Br2CdCl2K2 (space group C2/m)
functional: LAK
calculated E_gap: 4.09 eV

ordered Ca0.5Sr0.5S0.5Te0.5 (space group R3m)
functional: HSE06 hybrid DFT
calculated E_gap: 2.32 eV

HfO4V2 (space group I4_1/amd)
functional: mBEEF
calculated E_gap: 1.73 eV

Al3Ru2Zn (space group Cmmm), cell parameters taken from Ru2AuAl3
functional: HSE06 hybrid DFT
calculated E_gap: 0.00 eV

BiLaRb2Te4 (space group P2/m)
functional: CAM-B3LYP
calculated E_gap: 4.35 eV

Ag2GaSc (space group P4/mmm), cell parameters taken from ScPd2Ga
functional: HSE12
calculated E_gap: 0.00 eV

hafnium monosilicide (space group Cmcm)
functional: DFT (PBEsol)
calculated E_gap: 0.00 eV

BrS (space group Aea2)
functional: r²SCAN+rVV10
remark: doubtful: it relaxed to a cell whose proportions differ from the given one's by over 8%
calculated E_gap: 2.10 eV